low-density amorphous InGaZnO4 (4.75 g/cm³), O atom (bonded to 2 In, 1 Ga and 1 Zn; 3.51 Å from the defect) at an O vacancy (charge 0; the missing O was bonded to 2 In and 1 Ga; nearest metals Ga at 1.9 Å, In at 1.9 Å, In at 2.4 Å, Zn at 3.3 Å and Zn at 3.4 Å) | LAK on r2SCAN geometries (remark: such values missed their lab check; a learned potential made the glass; the structure isn't a minimum in HSE06; the sign means little, as η is near 1) | ¹⁷O quadrupole coupling C_Q (eQV_zz/h): -3.18 MHz
a-SiO2 with an OH site density of 4.1 sites/nm², Mo(CO)6 adsorbed on a full inhibitor layer of CF3COOH (bound by CF3COOH + OH* → C2O2F3* + H2O; 3.4 per nm²), less one molecule per cell,, 1.45 nm² surface unit cell | transition-state theory on r2SCAN+rVV10 (remark: not checked against measurements; one patch of a glass that a learned potential made; the slab has a lower form; with estimated vibrations) | Arrhenius E_a for molecular desorption at 250 °C: 0.57 eV | log10 of the desorption prefactor of the molecularly adsorbed species in s⁻¹ at 250 °C: 16.4 | base-10 logarithm of the rate constant for desorption of the intact molecule in s⁻¹ at 150 °C: 9.6 | base-10 logarithm of the rate constant for desorption of the intact molecule in s⁻¹ at 250 °C: 11.0 | base-10 logarithm of the rate constant for desorption of the intact molecule in s⁻¹ at 350 °C: 11.8